cubic Ti2B (Fd-3m, cubic) (cell parameters taken from Ti2C) was studied in DFT (PBEsol), where its average nearest-neighbor distance equals 2.147 Å and its mean bond length between the B site and its 6 nearest neighbours equals 2.147 Å.

HfSiC2 (R3m) (on the lattice of TiSiC2) was studied in DFT (PBE), where its average nearest-neighbor distance equals 1.903 Å and its mean bond length between the Hf site and its 4 nearest neighbours equals 2.068 Å.

Within DFT (PBEsol), NaYPb2O6 (P4/mmm) (on the lattice of NaYSn2O6) is found to have an average nearest-neighbor distance of 2.161 Å and a mean bond length between the Pb site and its 6 nearest neighbours of 2.042 Å.

Ni3Au (Imm2) (+1.5% biaxial strain in the (010) plane, other dimensions held) was studied in DFT (PBEsol), where its average nearest-neighbor distance equals 2.506 Å, its shortest bond length from Au to its first coordination sphere equals 2.574 Å and its maximum first-shell bond length around gold equals 2.707 Å.

tetragonal KLaZr2O6 (P4/mmm, tetragonal) (cell parameters taken from KLaTi2O6) was studied in DFT (PBE), where its average nearest-neighbor distance equals 2.116 Å and its mean bond length between the Zr site and its 6 nearest neighbours equals 1.984 Å.

A 2D sheet of As2STe2 was studied in DFT (PBE), where its average nearest-neighbor distance equals 2.749 Å, its separation of the outermost nuclei along the surface normal equals 6.716 Å, its unit-cell edge length a equals 3.936 Å and its mean first-shell distance at the As site equals 2.789 Å.

cubic Rb2WCl6 (Fm-3m, cubic) (cell parameters taken from Cs2WCl6) was studied in DFT (PBEsol), where its average nearest-neighbor distance equals 2.636 Å and its mean bond length between the Rb site and its 12 nearest neighbours equals 3.580 Å.

Within DFT (r2SCAN), tetragonal Ti8N5 (P-4m2, tetragonal) (biaxially strained by +1.5% in the (100) plane, cell otherwise fixed) is found to have an average nearest-neighbor distance of 2.067 Å, a shortest bond length from N to its first coordination sphere of 2.019 Å and a maximum first-shell bond length around nitrogen of 2.240 Å.

Within PBE+D3(BJ), Pt3S2Se4 (P3m1) (+1.5% biaxial strain in the (0001) plane, other dimensions held) is found to have an average nearest-neighbor distance of 2.493 Å, a shortest bond length from Se to its first coordination sphere of 2.516 Å and a maximum first-shell bond length around selenium of 2.527 Å.

Within DFT (PBEsol), cubic HfSn5N8 (F-43m, cubic) (cell parameters taken from GeSn5N8) is found to have an average nearest-neighbor distance of 2.083 Å and a mean bond length between the Hf site and its 4 nearest neighbours of 2.039 Å.

trigonal InGa2AlSe4 (P3m1, trigonal) (biaxially strained by +2% in the (0001) plane, cell otherwise fixed) was studied in PBE+D3(BJ), where its average nearest-neighbor distance equals 2.532 Å, its shortest bond length from In to its first coordination sphere equals 2.628 Å and its maximum first-shell bond length around indium equals 2.664 Å.

monoclinic Cd2Sn2S3Se (Pm, monoclinic) (cell parameters taken from Pb2Sn2S3Se) was studied in DFT (PBEsol), where its average nearest-neighbor distance equals 2.695 Å and its mean bond length between the Cd site and its 6 nearest neighbours equals 2.888 Å.

orthorhombic In2AlSb3 (C2221, orthorhombic) (cell parameters taken from Ga2AlSb3) was studied in DFT (r2SCAN), where its average nearest-neighbor distance equals 2.614 Å and its mean bond length between the In site and its 4 nearest neighbours equals 2.716 Å.

Within DFT (PBE), a 2D sheet of TaRe2S5Se is found to have an average nearest-neighbor distance of 2.415 Å, a separation of the outermost nuclei along the surface normal of 3.271 Å, a unit-cell edge length a of 3.218 Å, a lattice parameter b of 17.00 Å and a mean bond length between the Re site and its 6 nearest neighbours of 2.435 Å.

Within DFT (PBEsol), TaTiO4 (Cmmm) (on the lattice of TaNbO4) is found to have an average nearest-neighbor distance of 2.022 Å and a mean bond length between the Ti site and its 6 nearest neighbours of 2.029 Å.

monoclinic MoCrSb4 (P2, monoclinic) (cell parameters taken from MoCrBi4) was studied in DFT (PBEsol), where its average nearest-neighbor distance equals 2.779 Å and its mean bond length between the Sb site and its 6 nearest neighbours equals 3.028 Å.

A 2D sheet of HfSnSe2Te2 (in-plane εxx = εyy = -1.5%) was studied in DFT (PBE), where its average nearest-neighbor distance equals 2.749 Å, its separation of the outermost nuclei along the surface normal equals 3.466 Å, its shortest bond length from Sn to its first coordination sphere equals 2.774 Å and its maximum first-shell bond length around tin equals 2.956 Å.

A sheet of InGaSe2 (+4% biaxial strain in its plane) was studied in DFT (PBEsol), where its average nearest-neighbor distance equals 2.589 Å, its separation of the outermost nuclei along the surface normal equals 4.941 Å, its shortest bond length from In to its first coordination sphere equals 2.609 Å and its maximum first-shell bond length around indium equals 2.641 Å.

Within DFT (PBEsol), Si2N2O (Cmc21) (+3% biaxial strain in the (001) plane, other dimensions held) is found to have an average nearest-neighbor distance of 1.691 Å, a shortest bond length from Si to its first coordination sphere of 1.657 Å and a maximum first-shell bond length around silicon of 1.765 Å.

monoclinic Sn2GeSi3N8 (Pm, monoclinic) (biaxially strained by +3.6% in the (001) plane, cell otherwise fixed) was studied in DFT (PBEsol), where its average nearest-neighbor distance equals 1.820 Å, its shortest bond length from Sn to its first coordination sphere equals 1.987 Å and its maximum first-shell bond length around tin equals 2.075 Å.

Within PBE+D3(BJ), trigonal InB3N2P2 (P3m1, trigonal) (cell parameters taken from GaB3N2P2) is found to have an average nearest-neighbor distance of 1.846 Å and a mean bond length between the In site and its 6 nearest neighbours of 2.582 Å.

hexagonal LaIr3Ge2 (P6/mmm, hexagonal) (uniaxially strained by +3% along [1-100], zero transverse strain) was studied in DFT (PBEsol), where its average nearest-neighbor distance equals 2.641 Å, its shortest bond length from Ir to its first coordination sphere equals 2.509 Å and its maximum first-shell bond length around iridium equals 2.880 Å.

Within DFT (PBEsol), a 2D sheet of InTe (indium monotelluride) (cell parameters taken from InSe) is found to have an average nearest-neighbor distance of 2.775 Å, a separation of the outermost nuclei along the surface normal of 3.900 Å and a mean bond length between the Te site and its 3 nearest neighbours of 2.837 Å.

Within DFT-LDA, In2Al2PSb3 (R3m) (on the lattice of In2Al2AsSb3) is found to have an average nearest-neighbor distance of 2.614 Å and a mean bond length between the P site and its 4 nearest neighbours of 2.538 Å.